Computed values

| crystal | symmetry | method | remark | result |
|---|---|---|---|---|
| rhombohedral CdGaAsS | R3m, no. 160 | LDA | - | hole mass (harmonic mean over directions) 0.088 m_e |
| monoclinic Sr₆S₅Te | C2/m, no. 12 | PBEsol | - | hole mass (harmonic mean over directions) 0.491 m_e; shear modulus (Hill average) 31.36 GPa; Young's modulus (Hill average) 77.50 GPa; Poisson's ratio (Hill average) 0.236; longitudinal speed of sound in a polycrystal 4.759 km/s |
| triclinic Al₂Si₂S₃O₃ | P1, no. 1 | r2SCAN | - | hole mass (harmonic mean over directions) 1.255 m_e; highest zone-centre vibration of the computed cell 869.4 cm⁻¹ |
| orthorhombic Sr₂Y₂NaAgSe₆ | Amm2, no. 38 | r2SCAN | - | hole mass (harmonic mean over directions) 0.557 m_e |
| orthorhombic ScGaAl₃N₅ | Imm2, no. 44 | TASK | - | hole mass (harmonic mean over directions) 1.035 m_e |
| rhombohedral Tl₃PS₃ | R3m, no. 160 | MS0 | - | hole mass (harmonic mean over directions) 0.700 m_e |
| Na2YBiO4 | P2/m | r2SCAN | - | hole mass (harmonic mean over directions) 1.049 m_e |
| rhombohedral Na₂TaBiO₆ | R3, no. 146 | v2-sregTM | - | hole mass (harmonic mean over directions) 3.806 m_e |
| orthorhombic BaSeCl | Immm, no. 71 | r2SCAN | doubtful | hole mass (harmonic mean over directions) 1.630 m_e |
| orthorhombic KTlS₃ | Cmc2₁, no. 36 | r2SCAN+D4+SOC | - | hole mass (harmonic mean over directions) 0.986 m_e |
| monoclinic CdMg₃S₂Te₂ | Pm, no. 6 | LMBJ | doubtful | hole mass (harmonic mean over directions) 0.562 m_e |
| monoclinic MgZn₅SSe₅ | Pm, no. 6 | r2SCAN | - | hole mass (harmonic mean over directions) 0.341 m_e |
| tetragonal YAgS₂ | P-42₁m, no. 113 | LDA | - | hole mass (harmonic mean over directions) 0.612 m_e |
| monoclinic Ba₅SrSe₂Te₄ | C2/m, no. 12 | r2SCAN | - | hole mass (harmonic mean over directions) 0.457 m_e; highest zone-centre vibration of the computed cell 128.1 cm⁻¹; energy of mixing from Sr3SeTe2 and Ba3SeTe2 in the Immm structure 7.608 meV/atom |
| orthorhombic GaAlPBi | Pmm2, no. 25 | rMGGAC | - | hole mass (harmonic mean over directions) 0.161 m_e |
| tetragonal Ga₅PAs₄ | I-4m2, no. 119 | PBEsol | - | hole mass (harmonic mean over directions) 0.098 m_e; shear modulus (Hill average) 45.04 GPa; Young's modulus (Hill average) 111.9 GPa; elastic constant C11 140.3 GPa; elastic constant C12 25.09 GPa |
| Pb2SnZnSe4 | Pm | PBEsol | - | hole mass (harmonic mean over directions) 0.432 m_e |
| tetragonal K₂AlGaSe₄ | I-4, no. 82 | MS-PBEl | - | hole mass (harmonic mean over directions) 0.824 m_e; energy of mixing from KGaSe2 and KAlSe2 in the I-42d structure 1.158 meV/atom |
| monoclinic Mo₃S₄SeTe | Cm, no. 8 | rev-vdW-DF2 | - | hole mass (harmonic mean over directions) 0.964 m_e |
| orthorhombic SrMgZn₂H₄F₄ | Cmmm, no. 65 | mBEEF | - | hole mass (harmonic mean over directions) 1.754 m_e |
| triclinic Be₄ZnCdSe₆ | P1, no. 1 | HISS | - | hole mass (harmonic mean over directions) 0.409 m_e; shear modulus (Hill average) 42.84 GPa; Young's modulus (Hill average) 107.8 GPa; highest zone-centre vibration of the computed cell 533.1 cm⁻¹; energy of mixing from Be2ZnSe3 and Be2CdSe3 in the Cc structure 5.203 meV/atom; Poisson's ratio (Hill average) 0.259 |
| orthorhombic SrCaCl₄ | Cmmm, no. 65 | r2SCAN+SOC | - | hole mass (harmonic mean over directions) 2.411 m_e |
| Li2ScTlS2Se2 | P1 | r2SCAN | doubtful | hole mass (harmonic mean over directions) 1.203 m_e |
| monoclinic MgSnP₂O₈ | C2/m, no. 12 | r2SCAN | doubtful | hole mass (harmonic mean over directions) 2.046 m_e |
| tetragonal CsHgF | P4/nmm, no. 129 | LMBJ | - | hole mass (harmonic mean over directions) 1.701 m_e |
| trigonal Sn₂BO₃Br | P321, no. 150 | PBEsol | - | hole mass (harmonic mean over directions) 0.977 m_e; shear modulus (Hill average) 17.04 GPa; Young's modulus (Hill average) 44.34 GPa; elastic constant C11 82.79 GPa; elastic constant C12 49.97 GPa |
| SrVP2O8 | C2/m | r2SCAN+D3(BJ)-ATM | doubtful | hole mass (harmonic mean over directions) 3.180 m_e |
| rhombohedral KLi₂P | R3m, no. 160 | LDA | - | hole mass (harmonic mean over directions) 0.574 m_e |
| rhombohedral HgGa₄P₄S | R3m, no. 160 | LDA | - | hole mass (harmonic mean over directions) 0.193 m_e |
| monoclinic AlScO₃ | P2₁/m, no. 11 | AM05 | doubtful | hole mass (harmonic mean over directions) 0.912 m_e |
| orthorhombic InSbSe₃ | Cmc2₁, no. 36 | rVV10 | doubtful: the gap is so narrow that the bands may be inverted | hole mass (harmonic mean over directions) 0.490 m_e |
| monoclinic AcLaTl₂Se₄ | P2/m, no. 10 | PBEsol | - | hole mass (harmonic mean over directions) 0.302 m_e; shear modulus (Hill average) 19.88 GPa; Young's modulus (Hill average) 50.98 GPa; Poisson's ratio (Hill average) 0.283; longitudinal speed of sound in a polycrystal 3.038 km/s; transverse speed of sound in a polycrystal 1.673 km/s |